Calculated properties

Task: estimate the GGA-PBEsol result for V$_{\mathrm{Hf}}^{0}$ in MgMnHfSe$_4$ (space group No. 74) (28-atom cell, from the pure elements).
Answer: defect formation energy 4.77 eV